Calculated properties

* Ag₉AuInSn [No. 99], +1% axial strain in the [001] direction: PBE density of states within about 0.4 eV of the Fermi level 0.297 states/eV per atom, energy relative to the unstrained cell 0.447 meV/atom, uniaxial stress, positive in tension 0.398 GPa